Simulation summary

Crystal; Case; Functional; Remark; Result
formation of SiCl2* and Br* from adsorbed SiBrCl2 on (010)-oriented ScSi with Sc/Si surface termination (Miller indices for c < a < b); -; harmonic transition-state theory on r2SCAN+rVV10//rev-vdW-DF2; the same calculation in rev-vdW-DF2 missed its lab check on barriers; "log10 of the rate constant of the forward reaction in s⁻¹ at 200 °C 11.4; log10 of the rate constant of the forward reaction in s⁻¹ at 300 °C 11.6; log10 of the rate constant of the forward reaction in s⁻¹ at 400 °C 11.7; 300 °C reverse rate constant per site at unit coverages, log10(k/s⁻¹) 0.3"
the reaction Ir(Me-amd)(CO)2* → Ir(Me-amd)(CO)* + CO* on Ir(111) precovered with 7.4 O per nm²; 1.61 nm² cell, Me-amd: N,N'-dimethylacetamidinate; harmonic transition-state theory on r2SCAN+rVV10//rev-vdW-DF2; "the same calculation in rev-vdW-DF2 missed its lab check on clean surfaces' barriers; the barrier may be too high, as the path starts above the reactants' lowest state; may be too fast, as any rise to the separated fragments isn't counted"; "log10 of the rate constant of the forward reaction in s⁻¹ at 200 °C 7.0; log10 of the rate constant of the forward reaction in s⁻¹ at 300 °C 8.0; log10 of the rate constant of the forward reaction in s⁻¹ at 400 °C 8.7; log₁₀ of the reaction probability per gas-surface collision at 300 °C, without blocking by the layer 0.0"
surface reaction CH2NH2_ads → CH2_ads + NH2_ads on Ni2Al3(10-11), Al termination; -; harmonic transition-state theory on rev-vdW-DF2; this method missed its lab check on barriers; "log10 of the rate constant of the forward reaction in s⁻¹ at 200 °C 0.7; log10 of the rate constant of the forward reaction in s⁻¹ at 300 °C 3.1; log10 of the rate constant of the forward reaction in s⁻¹ at 400 °C 4.8; 300 °C reverse rate constant per site at unit coverages, log10(k/s⁻¹) -7.5"
CH3CH2CH2_ads → CH3CHCH2_ads + H_ads on aluminum-terminated NiAl(100); -; harmonic transition-state theory on RPBE//rev-vdW-DF2; the barrier may be too low, as DFT didn't follow the whole path; "log10 of the rate constant of the forward reaction in s⁻¹ at 200 °C 3.1; log10 of the rate constant of the forward reaction in s⁻¹ at 300 °C 4.8; log10 of the rate constant of the forward reaction in s⁻¹ at 400 °C 6.1; 300 °C reverse rate constant per site at unit coverages, log10(k/s⁻¹) 2.7"
reaction Ta(N(CH3)2)5* → Ta(N(CH3)2)4* + N(CH3)2* on N-terminated ε-TaN(10-11); -; harmonic transition-state theory on r2SCAN+rVV10//rev-vdW-DF2; the same calculation in rev-vdW-DF2 missed its lab check on barriers; "log10 of the rate constant of the forward reaction in s⁻¹ at 200 °C 10.4; log10 of the rate constant of the forward reaction in s⁻¹ at 300 °C 10.9; log10 of the rate constant of the forward reaction in s⁻¹ at 400 °C 11.3; 300 °C reverse rate constant per site at unit coverages, log10(k/s⁻¹) -12.0"
SiH2Cl2* dissociation to SiH2Cl* + Cl* on the (111) face of Si-terminated NiSi2 carrying 1.7 PF3 per nm²; slab cell with a surface area of 1.15 nm²; harmonic transition-state theory on optB88-vdW//rev-vdW-DF2; "the same calculation in rev-vdW-DF2 missed its lab check on clean surfaces' barriers; an adsorbed state may be short-lived; only an estimate, as no saddle converged"; "log10 of the rate constant of the forward reaction in s⁻¹ at 200 °C 7.0; log10 of the rate constant of the forward reaction in s⁻¹ at 300 °C 7.9; log10 of the rate constant of the forward reaction in s⁻¹ at 400 °C 8.5; 300 °C reverse rate constant per site at unit coverages, log10(k/s⁻¹) -0.9"
loss of one H atom from adsorbed CH3C(O)CHCHCHCH to the Pt(111) surface, leaving CH2C(O)CHCHCHCH* and H*; -; harmonic transition-state theory on r2SCAN+rVV10//rev-vdW-DF2; the same calculation in rev-vdW-DF2 missed its lab check on barriers; "log10 of the rate constant of the forward reaction in s⁻¹ at 200 °C 4.8; log10 of the rate constant of the forward reaction in s⁻¹ at 300 °C 6.1; log10 of the rate constant of the forward reaction in s⁻¹ at 400 °C 7.0; 300 °C reverse rate constant per site at unit coverages, log10(k/s⁻¹) 4.1"
the reaction CH3CH(CH3)OH* → CH3C(CH3)OH* + H* on Ru(0001) precovered with 9.8 O per nm²; 1.02 nm² cell; harmonic transition-state theory on r2SCAN+rVV10//rev-vdW-DF2; "the same calculation in rev-vdW-DF2 missed its lab check on clean surfaces' barriers; the barrier may be too high, as the path starts above the reactants' lowest state; the barrier may be too low, as DFT didn't follow the whole path; may be too fast, as any rise to the separated fragments isn't counted"; "log10 of the rate constant of the forward reaction in s⁻¹ at 200 °C -2.2; log10 of the rate constant of the forward reaction in s⁻¹ at 300 °C 0.5; log10 of the rate constant of the forward reaction in s⁻¹ at 400 °C 2.4; log₁₀ of the reaction probability per gas-surface collision at 300 °C, without blocking by the layer -3.7"